Simulation summary

PbS2 in Pnnm, (010) surface, 10.5 Å film by WC → ionization energy 4.27 eV